Sc4InN5 [C2/m], -1.5% uniaxial strain along [010], other dimensions held | PBEsol | mean NN distance 2.200 Å | shortest bond length from In to its first coordination sphere 2.292 Å | longest In bond length in the first coordination shell 2.314 Å
trigonal Cr2Si [No. 164], -2.4% biaxial strain parallel to (11-20) | PBE (remark: doubtful) | out-of-plane strain normal to (11-20) 1.973 %
tetragonal Ba2ZrTiO6 [No. 123], pressure: 10 GPa | LDA | computed lowest direct bandgap 1.992 eV
Ta2Mo2S5Se3 [Pm] | LDA (remark: doubtful) | density of states within about 0.4 eV of the Fermi energy 0.464 states/eV per atom
orthorhombic Co3Cu3In2Bi2 [No. 25] | PET-OMat-S (machine-learned potential) (remark: without LO-TO splitting) | highest Γ-point phonon frequency 254 cm^-1
Sb2S2Te [I41md] | MACE-MPA-0+D3(BJ) (machine-learned potential) (remark: doubtful: it relaxed to a cell whose proportions differ from the given one's by over 8%) | minimum optical phonon frequency ω_min at the Γ point (imaginary modes negative) -37.64 cm^-1
trigonal KRbAl2Ge2O8 [No. 143], +3% (0001) biaxial strain, out-of-plane dimension fixed | PBE | strain energy per atom 9.498 meV per atom | half-trace of the in-plane stress tensor (compression negative) 3.108 GPa
monoclinic Ge3Si3N8 [No. 6], +1.6% biaxial strain parallel to (001) | PET-OMAD-S (machine-learned potential) | strain energy per atom 6.749 meV per atom | half-trace of the in-plane stress tensor (compression negative) 5.860 GPa
tetragonal BaCaZr2O6 [No. 123] | MACE-MPA-0 (machine-learned potential) | total energy with respect to the Amm2 structure 24.15 meV per atom
SiAl2 [P-3m1], on the lattice of GaAl2 | PBE | density of states within about 0.2 eV of the Fermi energy 0.429 states/eV per atom
trigonal WMoSTe3 [No. 156] | mBJ | computed lowest direct bandgap 0.784 eV
monoclinic ZrSn3C4 [No. 6], pressure: 3 GPa | PBE | density of states within about 0.2 eV of the Fermi energy 0.290 states/eV per atom